Computed values

Compound	Case	Method	Remark	Effective correlation energy U_eff at charge state +3 [eV]	Effective correlation energy U_eff at charge state +2 [eV]
Si on C's site near the interface of nitrided SiO2 on the polar faces of 4H-SiC	3.1 Å into the 4H-SiC from interface 2, the C face, (000-1), of 4H-SiC against nitrided SiO2, at a site bonded to 4 Si	TASK	one site in one model; includes a wider rearrangement of the stack; not converged with the cell's size; a broken-symmetry spin state; the same calculation in HSE06 missed its lab check	0.09	-0.28